Simulation summary

With PBE0@PBE, we obtain for a sheet of ZrPtS2Se2 (Pm) (1 layer) (remark: doubtful) an electron affinity of 4.30 eV.
Calculations on AlGaInP₃ (0 1 0) (Cm) (thickness t = 7.9 Å) with PBEsol yield an electron affinity of 4.19 eV.
Calculations on the (11-20) surface of Sn2SiGe3 (P3m1) (6.3 Å film, hydrogen-capped) with PBEsol yield an electron affinity of 3.51 eV.
Calculations on a sheet of SnSb2S2Te2 (under -0.5% of biaxial strain in its plane) with optB86b-vdW (remark: doubtful) yield an electron affinity of 4.13 eV.
With HSE06, we obtain for a freestanding sheet of Sb₂Te₃ (R3̄m) (3 ML) an electron affinity of 4.32 eV.
With LDA, we obtain for ZrHfO₄ (0 1 0) (P2₁/m) (thickness t = 5.4 Å) an electron affinity of 3.01 eV.
Calculations on zinc-blende GaSb (1 1 0) (thickness t = 4.3 Å) with LDA yield an electron affinity of 4.10 eV. When the (110) surface of GaSb (F-43m) is measured, the electron affinity is 4.06 eV (single crystal, (110) face, photoelectric threshold minus gap).
With LDA, we obtain for Be₂CaAs₂ (112̄0) (P3̄m1) (thickness t = 7.6 Å) an electron affinity of 3.03 eV.
Calculations on tetragonal WO₃ (1 0 0) (P4/ncc) (thickness t = 10.5 Å) with PBE yield an electron affinity of 7.01 eV. As measured, WO3 (P21/c) has an electron affinity of 6.4 eV.
With PBE, we obtain for Sn₂ZrCu₂Ca (112̄0) (R3m) (thickness t = 4.5 Å) an electron affinity of 3.40 eV.
With PBEsol, we obtain for a (112̄0) surface slab of AlScN₂ (~9 Å slab cut parallel to the {110} planes of the cubic parent structure) an electron affinity of 2.93 eV.
Calculations on a freestanding sheet of Sn₂SSe₃ (Pm) (3 ML) with r2SCAN+D3(BJ) (remark: doubtful) yield an electron affinity of 5.44 eV.
With LDA, we obtain for CuPt-ordered Ga₂AsSb (112̄0) (thickness t = 8.5 Å) an electron affinity of 4.09 eV.
Calculations on Zn₂ScTe₃H (112̄0) (P6̄m2) (thickness t = 5.8 Å) with AM05 yield an electron affinity of 4.37 eV.
With PBE0@PBE, we obtain for BN (1 1 0) (F4̄3m) (thickness t = 12.8 Å) an electron affinity of 3.30 eV. Experimentally, BN (cubic, F-43m) has an electron affinity of -0.3 eV.
With HSE06, we obtain for a freestanding sheet of GeSb₂Se₂Te₂ (R3m) (2 ML) (remark: doubtful: the step to a band edge, which was taken from another method's bands, may not hold here) an electron affinity of 5.14 eV.